Simulation summary

[r²SCAN+U] Tl2VO3 [Cmc21], element: O: O vacancy formation energy E_vac at the surface = 4.20 eV
[r2SCAN] Ir2Ge5 [C2/c]: volume per atom = 17 A^3/atom
[r2SCAN] trigonal MgSb4Te7 [No. 164]: computed band-gap energy = 0.6 eV
[r²SCAN+rVV10] tetragonal CsS4Y [No. 125]: formation energy from the elements = -1.5 eV atom⁻¹
[r²SCAN+rVV10] Mg3ZnSe4 [Pmn21], (210) surface: surface formation energy = 0.6 J m-2
[r²SCAN+rVV10] monoclinic Ni2SSe2Ta [No. 11]: formation energy from the elements = -0.6 eV atom⁻¹
[r²SCANh] triclinic Be8BiCd8Ge16P31 [No. 1]: computed band-gap energy = 1.5 eV
[r²SCAN+rVV10] monoclinic La2O10Te2W [No. 15]: net magnetic moment μ = 0.0 μ_B/atom
[DD-r²SCANH with spin-orbit coupling] monoclinic CGa3N3Si [No. 6]: minimum direct energy gap less the fundamental gap with the dielectric-dependent hybrid DD-r²SCANH = 0.00 eV
[r²SCAN+rVV10] TiRh2Cu [P4/mmm], (101) surface: surface formation energy = 2.7 J m-2
[r²SCAN+U] tetragonal Ba2FeO6U [No. 139]: site magnetic moment (max.) = 3.42 Bohr magnetons, spontaneous magnetization = 0.00 T, energy of the lowest non-ferromagnetic order relative to the ferromagnetic state = -2 meV per magnetic atom
[r2SCAN] tetragonal BaGe2Mg2 [No. 139]: calculated density = 4.45 g/cm³, signed distance to the hull of all other phases (positive above) = -13 meV/atom, E_coh per atom = 3.20 eV atom⁻¹, D(EF) = 0.18 per eV per atom